DFT results

Compound, Symmetry, Theory, Result, experiment
Cu2SiSe3, "Cc, No. 9", "an independent-particle absorption spectrum (r2SCAN, shifted to HSE06's gap)", static birefringence Δn (IPA) 0.134; polarization anisotropy of the absorption onset 0.17 eV; long-wavelength refractive index (IPA) 2.99; independent-particle electronic dielectric constant 8.94; calculated offset of the absorption edge above E_g 0.08 eV, -
LaSc(BO3)2, "R-3, No. 148", "r2SCAN with independent particles and HSE06's gap, at long wavelengths", static birefringence Δn (IPA) 0.057; long-wavelength refractive index (IPA) 1.79, -
inverse spinel NiFe2O4, "Imma, No. 74", "r2SCAN+U with independent particles and r2SCAN+U's gap, at long wavelengths", static birefringence Δn (IPA) 0.083; long-wavelength refractive index (IPA) 2.37, "NiFe2O4 (trevorite, Fd-3m): refractive index 2.3 (at 589 nm)"
Hg3BeS4, "I-42m, No. 121", "r2SCAN with independent particles and HSE06's gap, at long wavelengths", static birefringence Δn (IPA) 0.039; long-wavelength refractive index (IPA) 2.68, -
ZnBeTe2, "I-42d, No. 122", "r2SCAN with independent particles and HSE06's gap, at long wavelengths", static birefringence Δn (IPA) 0.034; long-wavelength refractive index (IPA) 2.69, -
Tl4As2S5, Cm, "r2SCAN with independent particles and HSE06's gap, at long wavelengths", static birefringence Δn (IPA) 0.176; long-wavelength refractive index (IPA) 2.97, -
SbAsTe3, "C2/m, No. 12", "an independent-particle absorption spectrum (r2SCAN+rVV10, shifted to G0W0's gap)", static birefringence Δn (IPA) 0.984; polarization anisotropy of the absorption onset 0.13 eV; long-wavelength refractive index (IPA) 5.27; independent-particle electronic dielectric constant 27.72; theoretical maximum solar cell efficiency for a film 100 nm thick 18.9 %; calculated offset of the absorption edge above E_g 0.23 eV, -
CuZn2AlS4, "I-42m, No. 121", "r2SCAN+rVV10 with independent particles and HSE06's gap, at long wavelengths", static birefringence Δn (IPA) 0.008; long-wavelength refractive index (IPA) 2.32, -
wolframite-type ScNbO4, "P2/c, No. 13", "r2SCAN with independent particles and HSE06's gap, at long wavelengths", static birefringence Δn (IPA) 0.106; long-wavelength refractive index (IPA) 2.16, -
CuZn2GaTe4, "I-42m, No. 121", "r2SCAN with independent particles and HSE06's gap, at long wavelengths", static birefringence Δn (IPA) 0.027; long-wavelength refractive index (IPA) 2.89, -
Zn2SnO4, "R-3, No. 148", "r2SCAN with independent particles and HSE06's gap, at long wavelengths", static birefringence Δn (IPA) 0.023; long-wavelength refractive index (IPA) 1.89, Zn2SnO4 (Fd-3m): refractive index 2
Cu2MoO5, C2/m, "r2SCAN with independent particles and HSE06's gap, at long wavelengths", static birefringence Δn (IPA) 0.076; long-wavelength refractive index (IPA) 2.14, -
CuSbS3, "R-3, No. 148", "r2SCAN+rVV10 with independent particles and HSE06's gap, at long wavelengths", static birefringence Δn (IPA) 0.582; long-wavelength refractive index (IPA) 3.26, -
LiMnTiO4, "C2/c, No. 15", "r2SCAN+U with independent particles and r2SCAN+U's gap, at long wavelengths", static birefringence Δn (IPA) 0.275; long-wavelength refractive index (IPA) 2.27, -
mcbirneyite (Cu3V2O8), -, "r2SCAN+U with independent particles and r2SCAN+U's gap, at long wavelengths", static birefringence Δn (IPA) 0.273; long-wavelength refractive index (IPA) 2.34, -
chalcopyrite CdSnP2, I-42d, "r2SCAN with independent particles and HSE06's gap, at long wavelengths", static birefringence Δn (IPA) 0.017; long-wavelength refractive index (IPA) 3.15, "refractive index 3.1 (chalcopyrite, at 1600 nm)"